r²SCAN+SOC gives Hg2SSe (space group Amm2) (remark: doubtful: it includes the strain energy of another functional's geometry) a formation enthalpy of 0.00 eV atom⁻¹.

PET-OMat-S (machine-learned potential) predicts that ordered PtNiGe0.5Si1.5 (space group Pm) has a formation enthalpy of -0.52 eV atom⁻¹.

PET-OMat-S (machine-learned potential) predicts that ordered FeGe0.25Si0.75 (space group R3) has a formation enthalpy of -0.38 eV atom⁻¹.

PBE+D3(BJ) predicts that TaSnSe4 (space group P-3m1) has a formation enthalpy of -0.52 eV atom⁻¹.

PBE+D3 predicts that Cs2BiSbO4 (space group P1) has a formation enthalpy of -1.39 eV atom⁻¹.

PBE+D3(BJ) predicts that W3VS4Se4 (space group P-6m2) has a formation enthalpy of -0.75 eV atom⁻¹.

LDA predicts that CeB3C3 (space group R3m) has a formation enthalpy of -0.08 eV atom⁻¹.

PET-OMat-S+D3(BJ) (machine-learned potential) gives LuCuBiI (space group P3m1) a formation enthalpy of -0.18 eV atom⁻¹.

PBE predicts that ordered PdPtGe0.5Si1.5 (space group Pm) has a formation enthalpy of -0.58 eV atom⁻¹.

PBE predicts that ordered PbHf0.5Ti0.5O3 (space group Pmm2) has a formation enthalpy of -2.40 eV atom⁻¹.

LDA predicts that ordered GaTe0.25Se0.25S0.5 (space group P3m1) has a formation enthalpy of -0.53 eV atom⁻¹.

PBE gives ordered Zr0.25Ti0.75O2 (space group Cm) a formation enthalpy of -3.15 eV atom⁻¹.

LDA gives VPt3SSe7 (space group P3m1) a formation enthalpy of -0.44 eV atom⁻¹.

PBE gives CdMnTi2O6 (space group R-3) (R-3-ordered, unlike-pair fraction 100%) a formation enthalpy of -2.34 eV atom⁻¹.

PET-OMat-S (machine-learned potential) gives CdGe2SnTe5 (space group P3m1) (remark: doubtful: it includes the strain energy of another functional's geometry) a formation enthalpy of -0.13 eV atom⁻¹.

rev-vdW-DF2 gives OsFe3B8 (space group Amm2) (remark: doubtful: it includes the strain energy of another functional's geometry) a formation enthalpy of -0.25 eV atom⁻¹.

Measurements on SnO (romarchite, P4/nmm) find a formation enthalpy of -285.8 kJ/mol. SevenNet-0 (machine-learned potential) gives SnO (space group Cmc21) (remark: doubtful: it includes the strain energy of another functional's geometry) a formation enthalpy of -1.20 eV atom⁻¹.

r2SCAN gives TaNb2N3 (space group C2/m) a formation enthalpy of -1.33 eV atom⁻¹.

r2SCAN gives TaNb2C3 (space group Cm) a formation enthalpy of -0.27 eV atom⁻¹.

SCAN predicts that AgCd2AlTe4 (space group Amm2) (remark: doubtful: it includes the strain energy of another functional's geometry) has a formation enthalpy of -0.40 eV atom⁻¹.

PBE gives HfTaCN (space group P3m1) a formation enthalpy of -0.74 eV atom⁻¹.

PBE gives Hf3ZrCN3 (space group R3m) a formation enthalpy of -1.59 eV atom⁻¹.

MACE-MPA-0 (machine-learned potential) gives ordered Ta0.25Nb0.75P (space group C2/m) a formation enthalpy of -0.60 eV atom⁻¹.

As measured, InSe (phase not stated) has a formation enthalpy of -28.2 kcal/mol, or -0.611 eV/atom (298 K, combustion calorimetry). SCAN predicts that InSe (space group I4/mcm) (remark: doubtful: it includes the strain energy of another functional's geometry) has a formation enthalpy of -0.52 eV atom⁻¹.